DFT results

compound  case  theory  remark  O K-edge XANES onset energy at σ = 0.25 Mb [eV]  center of gravity of the O K-edge absorption from 528 to 548 eV [eV]  location of the 1st of 3 maxima in the O K-edge absorption cross-section [eV]  O K-edge XAS peak position (peak 2 of 3) [eV]  oxygen K-edge NEXAFS peak position (3rd peak out of 3) [eV]
non-crystalline InGaZnO₄  O atom (neighbours Ga at 1.91 Å (which has 5 O), Zn at 1.99 Å (4 O), In at 2.01 Å (5 O)), non-defective cell, melt-quench realization 2, spectrum broadened by 1 eV, photon energies calibrated using the experimental ZnO peak  r²SCAN with a full core hole  such values missed their lab check; a learned potential made the glass  531.24  538.44  535.8  540.8  543.1
amorphous InGaZnO_x (In/Ga/Zn molar ratio 10/1/1)  O atom (neighbours Zn at 1.93 Å (which has 4 O), In at 2.05 Å (5 O), In at 2.08 Å (6 O)), non-defective cell, melt-quench realization 1, spectrum broadened by 1 eV, photon energies calibrated using the experimental ZnO peak  r²SCAN with half a core hole  such values missed their lab check; a learned potential made the glass  531.21  538.34  532.9  536.0  538.6